{"compound": "pristine monoclinic HfO2(-111) slab after swapping 5.3 O atoms per nm² for 2 F atoms each", "system": "reaction O(surface) + F2(g) → 2 F(surface) + 1/2 O2(g), periodic surface cell, 1.31 nm² in area", "method": "HSE06//r2SCAN+rVV10", "remark": "not checked against measurements", "mean reaction energy (from zero up to this coverage) [eV]": -4.97}